Simulation summary

CaCu4P2 (R-3m), on the lattice of CaCu4As2 / HSE06 hybrid DFT / theoretical VBM–CBM gap 0.00 eV
rutile SnO<sub>2</sub> / evGW0@r2SCAN / theoretical VBM–CBM gap 3.17 eV; vs observed: band gap 3.7 eV (rutile)
PtFrClF<sub>5</sub> (Cm, no. 8) / r2SCAN meta-GGA / theoretical VBM–CBM gap 0.00 eV
Al<sub>3</sub>Ga<sub>4</sub>InN<sub>8</sub> (R3m, no. 160) / GGA-PBEsol / theoretical VBM–CBM gap 1.08 eV
TiScY (I4mm, no. 107) / MS-PBEl / theoretical VBM–CBM gap 0.00 eV
ZrZn<sub>2</sub>O<sub>4</sub> (Imma, no. 74) / HISS / theoretical VBM–CBM gap 4.91 eV
SnPb<sub>3</sub>S<sub>4</sub> (C2/m, no. 12), (001)-plane biaxial strain: +1.5% / optPBE-vdW / theoretical VBM–CBM gap 0.25 eV
Au<sub>4</sub>V (I4/mmm, no. 139), (001)-plane biaxial strain: +1.5% / DFT-LDA / theoretical VBM–CBM gap 0.00 eV